According to SevenNet-0 (machine-learned potential), Ce$_{2}$Ru$_{2}$Al$_{2}$C (C2/m) (uniaxially strained by -1% along [100]) has a strain energy of 0.435 meV atom⁻¹ and an axial stress under uniaxial loading (tensile positive) of -0.726 GPa.

According to BEEF-vdW, ordered Si$_{0.5}$Sn$_{0.5}$ (I-4) (+1.6% equibiaxial strain in (001), other strain components zero) has a strain energy of 5.339 meV atom⁻¹ and an average in-plane stress (tensile positive) of 1.865 GPa.